{"formula": "MgFeF₄", "sg": "C2/c", "case": "Cl substituting for F (Cl_F) (next to 1 Fe and 2 Mg), 1 in 16", "xc": "M05-2X", "remark": "doubtful", "calculated widest gap near the Fermi level [eV]": 8.270}
{"formula": "copper aluminum ditelluride", "sg": "I4̄2d", "case": "In substituting for Al (In_Al), 1 in 8", "xc": "GW (G₀W₀@r2SCAN)", "calculated widest gap near the Fermi level [eV]": 1.586, "calculated gap between filled and empty levels [eV]": 1.586, "experimental value": "undoped CuAlTe2 (chalcopyrite, I-42d): band gap = 2.06 eV (300 K)"}
{"formula": "InGa₃As₃Sb", "sg": "P3m1", "xc": "r2SCAN0+SOC", "calculated widest gap near the Fermi level [eV]": 0.787, "calculated gap between filled and empty levels [eV]": 0.787}
{"formula": "SnGe₂STe₂", "sg": "Pm", "case": "neutral Sn-on-S antisite defect (Sn_S) (next to 4 Ge and 2 Sn), 24-atom cell", "xc": "DFT-HSE06", "calculated widest gap near the Fermi level [eV]": 0.305, "calculated gap between filled and empty levels [eV]": 0.000}
{"formula": "Ag2CuVTe4", "sg": "P-42m", "xc": "rMS-RPBEl", "calculated widest gap near the Fermi level [eV]": 0.643, "calculated gap between filled and empty levels [eV]": 0.643}
{"formula": "Al₂B₅N₇", "sg": "Cm", "case": "neutral N vacancy (V_N) (site 4 of 4), 42-atom cell", "xc": "HLE16", "calculated widest gap near the Fermi level [eV]": 2.681, "calculated gap between filled and empty levels [eV]": 0.000}
{"formula": "Sr2AlNbO6", "sg": "Fm-3m", "case": "Na substituting for Sr, 12.5% Na", "xc": "DFT-r2SCAN", "calculated widest gap near the Fermi level [eV]": 3.562, "calculated gap between filled and empty levels [eV]": 0.000}
{"formula": "Rb2Ba3Cu2Sb2S10", "sg": "C2/m", "case": "neutral H interstitial, 38-atom cell", "xc": "HSEsol", "calculated widest gap near the Fermi level [eV]": 1.771, "calculated gap between filled and empty levels [eV]": 0.318, "net spin moment of the cell [μB]": 1, "largest spin moment on one atom [μB]": 0.169}
{"formula": "HfZrS₂Se₂", "sg": "P2₁/m", "xc": "r2SCANh", "calculated widest gap near the Fermi level [eV]": 1.466, "calculated gap between filled and empty levels [eV]": 1.466}
{"formula": "Bi₂Sb₂Se₃Te₃", "case": "As substituting for Se (As_Se) (3-fold site) in a sheet, 1 in 6", "xc": "optB86b-vdW", "calculated widest gap near the Fermi level [eV]": 0.425, "calculated gap between filled and empty levels [eV]": 0.000}
{"formula": "K2NiF4-type dicalcium silicate", "xc": "RS-DDH", "calculated widest gap near the Fermi level [eV]": 7.216, "calculated gap between filled and empty levels [eV]": 7.216}
{"formula": "Ca2PbBr6", "case": "sheet", "xc": "DFT-HSE06", "calculated widest gap near the Fermi level [eV]": 4.503, "calculated gap between filled and empty levels [eV]": 4.503}